Simulation summary

[LAK ΔSCF on r2SCAN geometries] amorphous In-Ga-Zn oxide (In:Ga:Zn = 2:1:3), O atom (neighbours Ga at 1.84 Å (which has 4 O), Zn at 1.92 Å (2 O), Zn at 2.08 Å (5 O), Zn at 2.18 Å (4 O); 3.16 Å from the defect) at an O vacancy holding two H (charge 0; as two H on metals; the missing O was bonded to 1 In and 2 Zn; nearest metals Zn at 2.2 Å, In at 2.2 Å, Zn at 2.4 Å, In at 2.9 Å and Zn at 3.2 Å) (remark: not checked against measurements; a learned potential made the glass): O 1s binding energy relative to the average for oxygen in the defect-free film = 0.42 eV
[r2SCAN-D4//PBE0-D3(BJ)] gas-phase reaction ZnHMe → ZnMe + H: bond dissociation energy at 298 K (as an enthalpy) = 325.2 kJ mol⁻¹
[optB88-vdW//rev-vdW-DF2] Al(N(CH₃)₂)2F* → Al(N(CH₃)₂)F* + N(CH₃)₂* on the Al/Rh-terminated RhAl(110) surface (remark: this method puts whole depositions too far uphill): ΔE_r (each adsorbed species calculated separately) = 0.34 eV
[r²SCAN] amorphous oxide with a metal composition of In:Ga:Zn = 10:1:1, O atom (bonded to 3 In and 1 Ga; 2.89 Å from the defect) at interstitial H (charge -1; as a hydroxyl; nearest metals Ga at 2.4 Å, In at 2.8 Å, In at 3.0 Å, In at 3.1 Å and In at 3.1 Å) (remark: not checked against measurements; a learned potential made the glass; metals trap two of the electrons, and in HSE06 such forms are almost never as stable as charge +1; includes a lasting rearrangement of the glass; without the cell's charged background, about 0.2 eV higher per unit of positive charge; with the core hole its sign may differ): O 1s binding energy shift without final-state effects, relative to the O average in the defect-free film = 0.40 eV, initial-state O 1s core-level shift (CLS) from the same atom's binding energy in the pristine structure = -0.03 eV
[rev-vdW-DF2//r2SCAN+rVV10] CuCl2(001), reaction CuBr* + Cl* + HBr(g) → CuBr2* + HCl(g) at a top Cu atom (originally bonded to 4 Cl), 1.67 nm² cell (remark: not checked against measurements; a lower magnetic state may exist; its electronic state is in doubt): reaction energy of the ligand's uptake = -0.15 eV
[HSE06] diamond cubic elemental silicon (Fd-3m, cubic), sulfur-oxygen pair (S(Si)–Oᵢ), charge +1, spin 1/2, about C1 symmetry, nucleus: S with 3 Si at 2.26 to 2.36 Å, part of the defect, 2.93 Å from the atom with the most spin: e²Qq/h of ³³S = 15.1 MHz, quadrupolar asymmetry parameter η_Q = 0.49, net spin within the atom's Voronoi cell = 0.062 electrons, local s-channel spin population (PAW-sphere projection) = 0.024 electrons, l = 1 component of the spin population in the atom's PAW sphere = 0.011 electrons, d-projected spin magnetization within the atom's PAW sphere = 0.003 electrons
[HSE06 (partly with r2SCAN force constants) + T-matrix and Boltzmann transport] rutile stannic oxide, Sn vacancy, q = -4, n_def = 1 × 10²⁰ cm⁻³, no scattering by free carriers (remark: the same calculation in r2SCAN missed its lab check on dopants that give free carriers; the defect's scattering is probably a little low; the change in the bonds probably reaches beyond the atoms calculated; a lower structure may have been missed; this charge state may not be the stable one): mean defect-induced phonon scattering rate at 1.5 THz = 8.0 ns⁻¹, mean defect-induced phonon scattering rate at 2 THz = 32 ns⁻¹, mean defect-induced phonon scattering rate at 3 THz = 130 ns⁻¹, mean defect-induced phonon scattering rate at 4 THz = 140 ns⁻¹, mean defect-induced phonon scattering rate at 6 THz = 240 ns⁻¹, mean defect-induced phonon scattering rate at 8 THz = 140 ns⁻¹
[HSE06] Σ11 (77-1)/(-5-57)[1-10] asymmetric tilt grain boundary in rock-salt MgO (remark: from thin grains and few k-points, so it can be tenths of an eV off; the two grains' band edges are offset, which narrows the gap): theoretical bandgap = 4.06 eV, highest occupied level relative to the bulk valence band maximum = 0.78 eV, lowest unoccupied level with respect to the bulk conduction band bottom = -1.40 eV